First-principles data

1. C₇H₅N₃O (P2₁/c, monoclinic): r2SCAN+rVV10 shifted to the HSE06 gap onset of direct absorption at 1 per μm 3.48 eV, computed onset above band gap 0.00 eV, onset of direct absorption at 10 per μm 3.66 eV, direct absorption at 589 nm 0.00 per μm, efficiency of an ideal solar cell 0.5 μm thick by direct absorption 1.4 %